compound  space group  case  functional  remark  result
Ru$_4$Ir  P$\bar{6}$m2  -  DFT-LDA  -  density of states within about 0.4 eV of the Fermi energy 0.838 states/eV per atom
Cu4TeSe5  Pmmn  -  r2SCAN meta-GGA  -  density of states within about 0.4 eV of the Fermi energy 0.577 states/eV per atom
Sr$_4$Mg$_3$Al  P4/mmm  -  r2SCAN meta-GGA  -  density of states within about 0.4 eV of the Fermi energy 0.739 states/eV per atom
Ni$_2$Pd$_2$Cu  Cmcm  -  HSE06 hybrid DFT  doubtful: the cell isn't fully relaxed  density of states within about 0.4 eV of the Fermi energy 0.285 states/eV per atom; spin polarization near E$_F$ -26.30 %; maximum local spin moment 0.996 Bohr magnetons
CoGa$_4$Al  I4/mcm  neutral Al-on-Ga antisite defect, 24-atom cell  HSE06 hybrid DFT  -  density of states within about 0.4 eV of the Fermi energy 0.300 states/eV per atom
WPt$_6$Zn  P4/mmm  neutral He in an interstitial position, 32-atom cell  vdW-DF3-opt2  -  density of states within about 0.4 eV of the Fermi energy 0.553 states/eV per atom
Cu$_2$STe  P4mm  Br substituting for S, 25% Br  DFT-LDA  -  density of states within about 0.4 eV of the Fermi energy 0.549 states/eV per atom
Mg$_6$Si$_2$N  Fm$\bar{3}$m  Cd substituting for Mg, 1 in 48  r2SCAN meta-GGA  -  density of states within about 0.4 eV of the Fermi energy 0.339 states/eV per atom
Sc$_8$P$_3$Te$_3$S  R$\bar{3}$m  neutral interstitial P, 30-atom cell  HSE12  -  density of states within about 0.4 eV of the Fermi energy 0.333 states/eV per atom
Hf$_3$TaSe$_8$  P$\bar{3}$m1  neutral Se monovacancy (site 1 of 4), 36-atom cell  MS-PBEl  -  density of states within about 0.4 eV of the Fermi energy 0.371 states/eV per atom
Re$_6$Fe$_6$Al$_3$Ga  Fmm2  -  optPBE-vdW  -  density of states within about 0.4 eV of the Fermi energy 0.963 states/eV per atom; spin polarization near E$_F$ -12.21 %; maximum local spin moment 2.269 Bohr magnetons
CuO  P4$_2$/mmc  F substituting for O, 25% F  TM  -  density of states within about 0.4 eV of the Fermi energy 0.683 states/eV per atom